Computed values

Within AM05, LiBeAs in P4/nmm, no. 129 (lattice fixed to that of LiCoAs) is found to have a computed band gap of 0.89 eV. CdZn<sub>3</sub>S<sub>2</sub>Te<sub>2</sub> in P-4m2, no. 115 (under biaxial strain of +1.6% in the (001) plane, other dimensions fixed) was studied in DFT (LDA), where its energy relative to the unstrained cell equals 5.064 meV/atom and its mean in-plane stress, positive in tension equals 2.001 GPa. monoclinic aluminum orthoniobate was studied in SevenNet-l3i5 (machine-learned potential), where its volume equals 12.2 Å³ per atom. MgP<sub>2</sub>TiSe<sub>6</sub> in C2, no. 5 was studied in PBE+D3(BJ) (remark: not the ground state), where its volume equals 22.5 Å³ per atom. Zr<sub>3</sub>S<sub>4</sub> in Cmmm, no. 65 (biaxial ε<sub>∥</sub> = +1.5%, (100) plane) was studied in DFT-PBE (remark: doubtful), where its energy relative to the unstrained cell equals 4.012 meV/atom. Within PBE+D3(BJ), AgH<sub>4</sub>GaO<sub>4</sub> in P2/m, no. 10 (at p = 2 GPa) is found to have a volume of 8.7 Å³ per atom. When SiC (P63mc) is measured, the electron mass is 0.69 m_e (6H). 6H-SiC in P63mc was studied in DFT-PBE, where its mean electron effective mass equals 0.50 electron masses. Ge7Si3 in R3m was studied in DFT-PBE, where its hole mass (harmonic mean over directions) equals 0.067 m_e. Within HSE06@PBE, AlBN2 in P-6m2 is found to have a computed band gap of 3.81 eV. Within PBE+D3(BJ), In<sub>2</sub>SbAsSeTe<sub>5</sub> in Pm, no. 6 (biaxial ε<sub>∥</sub> = +2%, (001) plane) is found to have a volume of 29.0 Å³ per atom. Pb<sub>2</sub>HfTiO<sub>6</sub> in Pmm2, no. 25 (biaxial ε<sub>∥</sub> = +2.4%, (001) plane) was studied in DFT-PBEsol, where its lattice constant a equals 4.115 Å, its lattice constant b equals 8.127 Å, its lattice constant c equals 4.100 Å, its density equals 8.923 g/cm³, its mean distance to the nearest neighbour equals 2.053 Å and its shortest distance from Hf to its first shell of neighbours equals 1.984 Å. cubic BiGaO<sub>3</sub> was studied in optB88-vdW, where its bulk modulus equals 172 GPa. A sheet of WAsBr was studied in DFT-r2SCAN (remark: doubtful), where its density of states within about 0.2 eV of the Fermi level equals 0.190 states/eV per atom. As measured, unstrained AuZn (CsCl type, Pm-3m) has a band gap of 0 eV (a metal, no gap). B2 AuZn (biaxial ε<sub>∥</sub> = +2%, (001) plane) was studied in AM05, where its computed band gap equals 0.00 eV. Within PBE0@PBE, Pb<sub>2</sub>SnHfO<sub>6</sub> in R3m, no. 160 is found to have a computed smallest direct gap of 5.272 eV. Cd<sub>3</sub>HgS<sub>2</sub>Se<sub>2</sub> in Pmm2, no. 25 (biaxial ε<sub>∥</sub> = -1.5%, (100) plane) was studied in DFT-PBEsol, where its longest distance from Hg to its first shell of neighbours equals 2.636 Å and its strain normal to the (100) plane equals 1.579 %.